{"compound": "adsorbed Rh(acac)(CO)₂ → adsorbed Rh(acac)(CO) + adsorbed CO on Rh(211) pre-covered by CH₃ at 5.6 nm⁻²", "system": "1.78 nm² cell, acac: acetylacetonate", "method": "RPBE//rev-vdW-DF2", "remark": "the reactant is unbound in this method, so this means little", "E_TS − E_IS, with the adsorbed reactant as initial state [eV]": 0.04}
{"compound": "scission of surface-bound PtO(CH₂CHCH₂) into surface-bound PtO and CH₂CHCH₂ on Pt(111)", "method": "optB88-vdW//rev-vdW-DF2", "remark": "the same calculation in rev-vdW-DF2 missed its lab check; DFT didn't follow the whole path", "E_TS − E_IS, with the adsorbed reactant as initial state [eV]": 0.53}
{"compound": "dissociation of adsorbed N₂H₄ into 2 adsorbed NH₂ on Mo(110) with 12.5 preadsorbed CO per nm²", "system": "1.12 nm² cell", "method": "rev-vdW-DF2", "remark": "this method missed its lab check on clean surfaces' barriers", "E_TS − E_IS, with the adsorbed reactant as initial state [eV]": 1.32, "reverse activation barrier from the separately adsorbed products [eV]": 2.75, "ΔE_a,app (covered − clean), with gas-phase reference states [eV]": 1.11}
{"compound": "surface reaction Al(N(CH₃)₂)F(ads) → Al(N(CH₃)₂)(ads) + F(ads) on Ni₂Al₃(101̄1) with Al termination", "method": "optB88-vdW//rev-vdW-DF2", "remark": "the same calculation in rev-vdW-DF2 missed its lab check", "E_TS − E_IS, with the adsorbed reactant as initial state [eV]": 0.65}
{"compound": "reaction Sc(N(CH3)2)3* → Sc(N(CH3)2)2* + N(CH3)2* on Al/Sc-terminated Al3Sc(111) precovered with 3.4 N(CH3)2 per nm²", "system": "2.03 nm² cell", "method": "optB88-vdW//rev-vdW-DF2", "remark": "the same calculation in rev-vdW-DF2 missed its lab check on clean surfaces' barriers; the layer rearranges into a higher form than its reference, and a lower one may exist; an adsorbed state may be short-lived", "E_TS − E_IS, with the adsorbed reactant as initial state [eV]": 1.04}
{"compound": "H loss from cyclo[CH₂CH₂CH₂CH₂CH₂]* to the surface, giving cyclo[CH₂CH₂CH₂CH₂CH]* + H*, on Co/Si-terminated CoSi₂(110)", "method": "optB88-vdW//rev-vdW-DF2", "remark": "the same calculation in rev-vdW-DF2 missed its lab check", "E_TS − E_IS, with the adsorbed reactant as initial state [eV]": 1.04, "E_a,app (from the gas-phase reactant) [eV]": 0.44}
{"compound": "reaction Ni(iPr-dad)2* → Ni(CH3CH(CH3)NCHCHNC(CH3)CH3)(iPr-dad)* + H* on Al/Ni-terminated NiAl(110) precovered with 21.9 Ni per nm²", "system": "1.64 nm² cell, iPr-dad: 1,4-diisopropyl-1,4-diazabutadiene", "method": "optB88-vdW//rev-vdW-DF2", "remark": "the same calculation in rev-vdW-DF2 missed its lab check on clean surfaces' barriers", "E_TS − E_IS, with the adsorbed reactant as initial state [eV]": 0.76, "E_a,app (from the gas-phase reactant) [eV]": -2.15}
{"compound": "dissociation of adsorbed Al(CH₃)₂ into adsorbed Al(CH₃) and CH₃ on mixed Al/Rh-terminated RhAl(110) precovered with 9.9 aluminum atoms per nm²", "system": "1.01 nm² cell", "method": "optB88-vdW//rev-vdW-DF2", "remark": "the same calculation in rev-vdW-DF2 missed its lab check on clean surfaces' barriers; the saddle is mainly another motion than the bond's breaking", "E_TS − E_IS, with the adsorbed reactant as initial state [eV]": 0.02, "reverse activation barrier from the separately adsorbed products [eV]": 1.03, "ΔE_a,app (covered − clean), with gas-phase reference states [eV]": 0.21}
{"compound": "reaction CpH* → (Cp)* + H* on Al/Cu-terminated θ-CuAl2(101)", "method": "r2SCAN+rVV10//rev-vdW-DF2", "remark": "the same calculation in rev-vdW-DF2 missed its lab check", "E_TS − E_IS, with the adsorbed reactant as initial state [eV]": 0.66, "E_a,app (from the gas-phase reactant) [eV]": -0.27}
{"compound": "reaction HfHCpN* → HfHN* + (Cp)* on Hf/N-terminated HfN(100)", "method": "RPBE//rev-vdW-DF2", "remark": "DFT didn't follow the whole path", "E_TS − E_IS, with the adsorbed reactant as initial state [eV]": 1.65}
{"compound": "splitting of surface-bound Ta(CH₃O)(NH₂) into surface-bound Ta(NH₂) and CH₃O on the nitrogen-terminated (101̄1) face of the epsilon phase of TaN", "method": "optB88-vdW//rev-vdW-DF2", "remark": "the same calculation in rev-vdW-DF2 missed its lab check", "E_TS − E_IS, with the adsorbed reactant as initial state [eV]": 0.87}
{"compound": "the reaction CH3* → CH2* + H* on Ir(100)", "method": "optB88-vdW//rev-vdW-DF2", "remark": "the same calculation in rev-vdW-DF2 missed its lab check", "E_TS − E_IS, with the adsorbed reactant as initial state [eV]": 0.14}
{"compound": "reaction Ru(CH2CHCHCH2)(PhEt)* → Ru(cyclo[C(CHCH3)CHCHCHCHCH])(CH2CHCHCH2)* + H* on Ru(0001) precovered with 7.5 O per nm²", "system": "1.59 nm² cell, PhEt: ethylbenzene", "method": "RPBE//rev-vdW-DF2", "remark": "an adsorbate's ring lies on the surface, and has nearly left its metal; an adsorbed state may be short-lived; the reactant is unbound in this method, so this means little", "E_TS − E_IS, with the adsorbed reactant as initial state [eV]": 0.51}
{"compound": "SiH₃Cl(ad) → SiH₃(ad) + Cl(ad) on Ni/Si-terminated NiSi(111) precovered with CH₂CHCH₂ at 1.7 × 10¹⁴ cm⁻²", "system": "1.16 nm² cell", "method": "optB88-vdW//rev-vdW-DF2", "remark": "the same calculation in rev-vdW-DF2 missed its lab check on clean surfaces' barriers", "E_TS − E_IS, with the adsorbed reactant as initial state [eV]": 0.21, "reverse activation barrier from the separately adsorbed products [eV]": 1.58, "E_a,app (from the gas-phase reactant) [eV]": -0.23}
{"compound": "reaction NiCp(NO)* → Ni(Cp)* + NO* on Ni-terminated δ-Ni2Si(100) (axes b < a < c) precovered with 22.9 Ni per nm²", "system": "1.05 nm² cell", "method": "optB88-vdW//rev-vdW-DF2", "remark": "the same calculation in rev-vdW-DF2 missed its lab check on clean surfaces' barriers; the barrier may be too high, as the path starts above the reactants' lowest state; the program warned about an electronic state; only an estimate, as no saddle converged", "E_TS − E_IS, with the adsorbed reactant as initial state [eV]": 0.45, "E_a,app (from the gas-phase reactant) [eV]": -3.28, "ΔE_a,app (covered − clean), with gas-phase reference states [eV]": -1.01}
{"compound": "dissociation of adsorbed Al(C₂H₅)I₂ into adsorbed AlI₂ and C₂H₅ on the Al-terminated (110) surface of D0₂₃ ZrAl₃", "method": "optB88-vdW//rev-vdW-DF2", "remark": "the same calculation in rev-vdW-DF2 missed its lab check; the saddle has no imaginary mode on a rigid slab", "E_TS − E_IS, with the adsorbed reactant as initial state [eV]": 0.25, "E_a,app (from the gas-phase reactant) [eV]": -1.93}
{"compound": "MoF₄–F bond-breaking step MoF₅* → MoF₄* + F* on Si-terminated Mo₃Si(110) with 3.0 N(CH₃)₂ nm⁻² preadsorbed", "system": "1.35 nm² cell", "method": "RPBE//rev-vdW-DF2", "remark": "the layer rearranges into a higher form than its reference, and a lower one may exist", "E_TS − E_IS, with the adsorbed reactant as initial state [eV]": 0.19, "E_a,app (from the gas-phase reactant) [eV]": -0.68, "ΔE_a,app (covered − clean), with gas-phase reference states [eV]": 0.69}
{"compound": "breakup of the adsorbed acetylacetonate complex Al(N(CH₃)₂)(acac) into the adsorbates Al(acac) and N(CH₃)₂ on aluminum/ruthenium-terminated RuAl(110)", "system": "acac: acetylacetonate", "method": "RPBE//rev-vdW-DF2", "E_TS − E_IS, with the adsorbed reactant as initial state [eV]": 1.08}
{"compound": "reaction Si2Cl6* → 2 SiCl3* on Si/Ti-terminated C54-TiSi2(131) (axes a < b < c)", "method": "rev-vdW-DF2", "remark": "this method missed its lab check; the path may rise further; only an estimate, as no saddle converged", "E_TS − E_IS, with the adsorbed reactant as initial state [eV]": 0.39, "E_a,app (from the gas-phase reactant) [eV]": -0.78}
{"compound": "reaction Si3H8* → SiH3SiHSiH3* + H* on Si-terminated PtSi(011) (axes b < a < c) precovered with 4.4 PF3 per nm²", "system": "1.58 nm² cell", "method": "r2SCAN+rVV10//rev-vdW-DF2", "remark": "the same calculation in rev-vdW-DF2 missed its lab check on clean surfaces' barriers; the layer has a lower arrangement that the search missed; the search may have missed a lower arrangement of the layer", "E_TS − E_IS, with the adsorbed reactant as initial state [eV]": 0.08, "E_a,app (from the gas-phase reactant) [eV]": -0.39, "ΔE_a,app (covered − clean), with gas-phase reference states [eV]": 0.04}
{"compound": "Si₂Cl₆* → SiCl₂SiCl₃* + Cl* on Si-terminated NbSi₂(101̄2) with 13.7 Si/nm² preadsorbed", "system": "1.53 nm² cell", "method": "rev-vdW-DF2", "remark": "this method missed its lab check on clean surfaces' barriers; the layer has a lower arrangement that the search missed", "E_TS − E_IS, with the adsorbed reactant as initial state [eV]": 0.23, "E_a,app (from the gas-phase reactant) [eV]": -0.38}
{"compound": "elementary step Rh(PF₃)₂(ads) → Rh(PF₃)(ads) + PF₃(ads) on MnP-structured RhSi(011) (cell axes b < a < c) terminated by Si, at Si precoverage of 12.6 nm⁻²", "system": "1.58 nm² cell", "method": "RPBE//rev-vdW-DF2", "remark": "the barrier may be too high, as the path starts above the reactants' lowest state; the search may have missed a lower arrangement of the layer", "E_TS − E_IS, with the adsorbed reactant as initial state [eV]": 0.94, "reverse activation barrier from the separately adsorbed products [eV]": 0.92, "ΔE_a,app (covered − clean), with gas-phase reference states [eV]": -0.54}
{"compound": "SiBr₂CH₃(ads) → CH₃(ads) + SiBr₂(ads) on hexagonal MoSi₂(101̄1) (Si termination)", "method": "optB88-vdW//rev-vdW-DF2", "remark": "the same calculation in rev-vdW-DF2 missed its lab check; only an estimate, as no saddle converged", "E_TS − E_IS, with the adsorbed reactant as initial state [eV]": 0.74}
{"compound": "reaction Co(iPr-amd)2* → Co(iPr-amd)* + iPr-amd* on Co/Si-terminated CoSi(100) precovered with 20.5 Co per nm²", "system": "1.56 nm² cell, iPr-amd: N,N'-diisopropylacetamidinate", "method": "RPBE//rev-vdW-DF2", "remark": "may include the slab's own magnetism; only an estimate, as no saddle converged; may be bound too weakly, as this method favours another spin", "E_TS − E_IS, with the adsorbed reactant as initial state [eV]": 1.42, "E_a,app (from the gas-phase reactant) [eV]": 0.93}